Calculated properties

Within r²SCAN on HSE06 geometries, a Ni atom occupying a Ti lattice site (Ni_Ti) in tetragonal O3SrTi [I4/mcm] (charge -2, spin 1, about C4h symmetry, nucleus: Ni with 6 O at 2.04 Å, part of the defect and with the most spin) (remark: not checked against measurements; some of the distortion may be the host's own) is found to have a CQ(⁶¹Ni) of 0.00 MHz.
A Ni atom occupying a Si lattice site (Ni_Si) in sinoite (N2OSi2) (charge -2, spin 1, about C1 symmetry, nucleus: Ni with 1 O at 1.88 Å and 3 N at 1.93 to 1.96 Å, part of the defect and with the most spin) was studied in r²SCAN on HSE06 geometries (remark: not checked against measurements; the sign means little, as η is near 1), where its CQ(⁶¹Ni) equals 26.4 MHz.